Formula, Space group, Case, Theory, Remark, Result
zero-bias MIM junction of FE Hf0.5Zr0.5O2(001) (Pca2_1) with Cu(110) on both sides, -, "8 cation layers thick, ordered alloy, fcc Cu strained to match the film, abrupt interfaces, single domain, polarization relative to cubic fluorite", HSE06 band edges on the r2SCAN+rVV10 line-up, this method missed its lab check, electron Schottky barrier height with polarization pointing away from the interface 2.33 eV; electron SBH at the interface on the head side of the polarization vector 2.47 eV; p-type SBH (polarization away from the interface) 3.43 eV; φBp at the interface where P points from the film into the electrode 3.29 eV
"TiSi2 (Strukturbericht C54), (113) twin boundary, Cl on Si site", -, "Si site, 1.8 Å from GB plane, Γ = 1/(0.72 nm²), axes a < b < c", DFT (r2SCAN), not checked against measurements, E_seg relative to a substitutional site in bulk TiSi2 (negative if bound) -0.37 eV
gas-phase reaction SnMe3(NMe2) → SnMe3 + NMe2, -, -, PBE0-D3(BJ), not checked against measurements, bond dissociation enthalpy (BDE) at 298 K 251.1 kJ mol⁻¹; reaction entropy at a temperature of 298 K and a pressure of 1 bar 180 J/(mol K)
silicon-I, -, "pair made of the oxygen interstitial and the hydrogen interstitial, charge -1, atom: Si with 1 H at 1.63 Å, 1 O at 1.68 Å and 3 Si at 2.33 Å, 1.6 Å from the defect", r2SCAN ΔSCF, such values missed their lab check; one k-point can split like atoms by about 0.3 eV; the frozen core may make Si's shifts 10 to 20% too large, "initial-state component of the silicon 2p XPS chemical shift, referenced to the defect-free host -0.53 eV; final-state term of the Si 2p CLS (referenced to the defect-free bulk) 0.18 eV"
α-aluminum oxide, R-3c, "pair made of substitutional fluorine on the oxygen site and substitutional fluorine on the oxygen site, minimum-energy configuration at every charge state", DD-r2SCAN, not checked against measurements, "V_rel (q = 0) 9.9 Å^3; slope of the defect formation energy versus biaxial strain in the (001) plane (tensile positive) for charge state 0 -382 meV/%; lowest slope of formation energy vs. tensile strain among defect orientations, uniaxial stress along [100], charge 0 -165 meV/%; rate of change of the formation energy with uniaxial-stress tensile strain along [100], q = 0, highest value over orientations -75 meV/%"
gaseous GaH2(SMe)⁻, -, "doublet, anion of: dihydrido(methanethiolato)gallium", ωB97X-D3(BJ), -, zero-point vibrational energy 1.380 eV; lowest harmonic vibrational frequency 103 cm^-1; harmonic wavenumber of the highest-frequency mode 3122 cm^-1
amorphous In-Ga-Zn oxide (In:Ga:Zn = 2:2:1), -, "O atom (bonded to 1 In and 2 Zn; 1.82 Å from the defect) at interstitial H (charge -1; as a hydroxyl; nearest metals Zn at 2.5 Å, In at 2.6 Å, In at 2.6 Å, Zn at 2.9 Å and Ga at 3.0 Å)", DFT (r2SCAN), "not checked against measurements; a learned potential made the glass; metals trap two of the electrons, and in HSE06 such forms are almost never as stable as charge +1; includes a lasting rearrangement of the glass; without the cell's charged background, about 0.2 eV higher per unit of positive charge; with the core hole its sign may differ", "initial-state chemical shift of the O 1s binding energy from its mean in the defect-free film -0.48 eV; O 1s binding energy shift in the initial-state approximation, relative to the same atom without the defect 0.25 eV"
CH3CH2CH2CH2 adsorbate on γ-phase TiAl(110) with Al termination, -, -, rev-vdW-DF2, -, shortest C–Al bond length between adsorbate and surface 2.02 Å; C–C bond distance in the adsorbate 1.53 Å
gas-phase dissociation BMe(NH2)⁺ → B(NH2) + CH3⁺, -, -, ωB97M-V//ωB97X-D3(BJ), not checked against measurements, dissociation energy D_0 6.66 eV
gaseous Ru(CO)3(OH2), -, name: aquatricarbonylruthenium, PBE0-D3(BJ)//ωB97X-D3(BJ), not checked against measurements, IP_vert 7.72 eV; first adiabatic ionization energy 6.88 eV; vertical first electron affinity 0.65 eV; adiabatic electron affinity (AEA) with the anion as a loose complex of fragments 1.27 eV; VDE of the anionic complex of weakly interacting fragments 2.47 eV
CN* ⟶ C* + N* on Mo3Si(110) with Si termination, -, -, r2SCAN+rVV10//rev-vdW-DF2, "the same calculation in rev-vdW-DF2 missed its lab check; the barrier may be too low, as DFT didn't follow the whole path", energy barrier for the surface reaction from the adsorbed initial state 1.23 eV
isolated neutral Ni–Zr atom pair, -, "lowest state found, E(AB) − E(A) − E(B)", scalar-relativistic PBE0, not checked against measurements, interatomic potential energy U(r) at r = 0.6 Å 993.9 eV; interatomic potential energy U(r) at r = 0.7 Å 537.0 eV; interatomic potential energy U(r) at r = 0.8 Å 298.4 eV; interatomic potential energy U(r) at r = 0.9 Å 172.7 eV; interatomic potential energy U(r) at r = 1 Å 102.8 eV; interatomic potential energy U(r) at r = 1.1 Å 61.66 eV
dissociation of adsorbed WOCl into WO* and Cl* on Si-terminated t-WSi2(112) (tetragonal), -, -, RPBE//rev-vdW-DF2, this method puts whole depositions too far uphill, "reaction energy relative to isolated adsorbed species, without coadsorbate interactions -0.16 eV"
Y-doped wurtzite Zn0.67Mg0.33O with Y on 8.33% of cation sites and charge-compensating vacancies on 4.17% of cation sites, -, "stress-free, one Zn26Mg16Y4O48 SQS, homogeneous ferroelectric reversal along the path through the layered-hexagonal nonpolar reference", DFT (LDA), the same calculation in r2SCAN+rVV10 missed its lab check; includes an atom's hop to another site; real films switch at far lower fields, "intrinsic switching field from the maximum slope of the energy path, forward 9.9 MV/cm; homogeneous-switching coercive field from the path's steepest slope, backward 8.8 MV/cm"
HZO (HfZrO4), Pc, "vacant oxygen site, polar orthorhombic phase, Hf and Zr in alternate (001) planes, charge 0, on the O site with 2 Hf at 2.12 to 2.24 Å and 2 Zr at 2.15 to 2.26 Å, atom: O with 2 Hf at 2.10 to 2.17 Å and 2 Zr at 2.17 to 2.33 Å, 2.4 Å from the defect", DFT (r2SCAN), the vacancy's electrons may be shared out unevenly, O Bader charge q (ground state) -1.36 e; shift in the QTAIM atomic charge of O from its value in the defect-free crystal -0.02 e
half-Heusler MgAuSn, -, -, DFT (PBEsol), not checked against measurements, Fermi surface area (both spin channels included) 25.4 Å⁻²; vF (Fermi-surface average) 10.8 ×10⁵ m/s; density of states at the Fermi level 0.339 states/(eV atom)
aqueous reaction of water with SiF3-N(SiH3)2 (a model cluster for silicon nitride) that breaks the Si–N bond with the help of H2PO4⁻, -, "3 extra explicit H2O, [etchant] = 1 M, associative pathway", ωB97M-V/C-PCM//B3LYP-D4, "this method missed its lab check; the change with temperature is unreliable; another path, with a much lower barrier, may be taken instead; ωB97M-V's Si-N barriers are far below those from measured etch rates", per-bond log10 TST rate (rate in s⁻¹) for 1 M etchant at T = 80 °C 5.5; per-bond log10 TST rate (rate in s⁻¹) for 1 M etchant at T = 160 °C 5.0
transition structure for MoO(NH2)(OH)Br2 formation by gas-phase addition of NH3 to MoO2Br2, -, singlet-state reaction, ωB97X-D3(BJ), -, absolute frequency of the imaginary mode 1195 cm^-1; Hirshfeld charge of the first reactant fragment -0.05 e
5-atom cobalt nucleus on clean TiN(111) (Ti-terminated), -, not reacted with the substrate, DFT (PBEsol), the same calculation in r2SCAN+rVV10 missed its lab check; the slab's magnetism may be an artefact, energy of the heaped or upright form less the flat-lying form 1.66 eV
bare Ru(0001), -, "reaction Ru(EtCp)2 → C14H17Ru* + H* (by C-H scission; Ru(EtCp)2 = bis(ethylcyclopentadienyl)ruthenium) at a full inhibitor layer of butanoic acid (bound by nPrCOOH → C4H7O2* + ½ H2; 6.3 per nm²), 1.57 nm² cell", r2SCAN+rVV10, "not checked against measurements; a structure isn't fully relaxed; from a constrained structure, not a true saddle; the inhibitors move aside, over an unknown barrier", "transition-state energy relative to the separated reactants 3.80 eV; activation barrier from the adsorbed state 4.34 eV; ETS(inhibited) − ETS(uninhibited), each at its best site 6.09 eV"
Si3H8 adsorbed on the (111) facet of CoSi2 with Si as the terminating layer, -, -, RPBE//rev-vdW-DF2, "the same calculation in rev-vdW-DF2 missed its lab check; an adsorbed state has a lower form, perhaps behind a barrier", "adsorption energy, with more negative values meaning stronger binding 0.28 eV; energy of formation from SiH4(g) and H2(g) 0.49 eV"
Ruddlesden-Popper-type Ba3Hf2O7, -, "(001) film coherently strained by 0% in plane, I4/mmm, undistorted RP cell frame with a ≤ b", PBEsol on r2SCAN+rVV10 geometries, not checked against measurements, a-axis Born effective charge averaged over the Ba atoms 2.64 e; bb component of the Born effective charge tensor averaged over Ba sites 2.64 e; average Born effective charge of Ba along the c axis 2.90 e; a-axis Born effective charge averaged over the Hf atoms 5.76 e; bb component of the Born effective charge tensor averaged over Hf sites 5.76 e; average Born effective charge of Hf along the c axis 5.38 e
a-Si3N4 with 4.3 NH2/nm² and 4.3 NH/nm², -, "reaction Mo(C6H6)2 → Mo(C6H6)* + C6H6, at a gas pressure of 10 Pa, in a 1.16 nm² simulation cell", transition-state theory on HSE06-D3(BJ)//r2SCAN+rVV10, r2SCAN+rVV10 missed its lab check on sticking probabilities; a lower path may exist; its edge-sharing tetrahedra may be unusually reactive; one patch of a glass that a learned potential made; the saddle may be that of another motion; the slab has a lower form, "Arrhenius Ea of the reaction from the adsorbed state at 250 °C 2.00 eV; log10 of the surface reaction rate constant relative to the adsorbed state, k in s⁻¹, T = 250 °C -6.7; log10 kr (reverse reaction, kr in s⁻¹) at 250 °C 3.5"
interstitial H in amorphous Ga2O3, -, mean over samples, HSE06 (relaxed in HSE06), "a learned potential made the glass; the activation energy is too high, to judge by measurements", "long-range migration barrier from the lowest-energy site, charge state +1 1.38 eV"
amorphous In-Ga-O with In:Ga = 1:2, -, "O atom (bonded to 2 In and 1 Ga at 1.89 to 2.20 Å), defect-free quenched configuration #1", HSE06 on r2SCAN geometries, such values missed their lab check; a learned potential made the glass, ¹⁷O quadrupole coupling C_Q (eQV_zz/h) 5.66 MHz
Ga at the Σ9 (221)[1-10] symmetric tilt grain boundary in fcc Al, -, "substituting for Al 2.5 Å from the boundary plane, one solute atom per 0.96 nm²", DFT (r2SCAN), this method missed its lab check, "solute segregation energy, referenced to a substitutional site in bulk Al (negative values favour segregation) -0.10 eV"
Si dangling bond (backed by two Si and one O) near the interface of SiO2 on Si(001) (model 3), -, "0.7 Å into the Si from interface 2, total charge 0, reaction: Si• + H2 → Si-H + H", RPBE, "one path at one site in one model; the released atom ends up bonded, not free; the same calculation in HSE06 missed its lab check", energy barrier from the initial state to the transition state 0.36 eV
initial complex formed between MoCl5 and SiCl2 in the gas phase en route to the insertion product Mo(SiCl3)Cl4, -, 2S+1 = 2, ωB97X-D3(BJ), -, "entropy minus the summed entropies of the isolated reactants, all at 1 bar and 298 K -176.6 J/(mol K); Mo–Cl bond length (additional bond between the reactants) 2.51 Å; Mo-Cl Mayer bond order (extra bond between the reactants) 0.61; Hirshfeld charge of the first reactant fragment 0.09 e; integrated spin density on the atoms of reactant 1 0.96"
rutile TiO2–SiO2 with (001) superlattice ordering, -, "fully relaxed P-421m cell, repeat of 2 + 2 cation layers", r2SCAN+rVV10, not checked against measurements, O contribution to the valence band maximum 0.99; Ti character of the CBM 0.89; O character of the CBM 0.07
the reaction CH3C(N)NC(CH2)CH2O* → CH3C(N)NC(CH2)CHO* + H* on Cu(111), -, -, harmonic transition-state theory on RPBE//rev-vdW-DF2, -, "log10 kf(200 °C) in s⁻¹ 5.1; log10 kf(300 °C) in s⁻¹ 6.6; log10 kf(400 °C) in s⁻¹ 7.6; log10(k_rev/s⁻¹) at 300 °C, per site at unit coverages 9.7"
tetragonal polymorph of HfO2 (P42/nmc), -, "epitaxially strained to the (111) plane of the polar phase at -1% biaxial strain, in its own lowest-energy orientation", HSE06 on r2SCAN+rVV10 geometries, not checked against measurements, computed band gap 6.32 eV
"amorphous multicomponent oxide with In, Ga and Zn cations in a mole ratio of 4:2:3", -, "O atom (bonded to 2 In and 2 Zn at 1.92 to 2.27 Å), defect-free quenched configuration #4", r2SCAN with semicore states, "such values missed their lab check; a learned potential made the glass; the sign means little, as η is near 1", ¹⁷O quadrupole coupling C_Q (eQV_zz/h) -2.51 MHz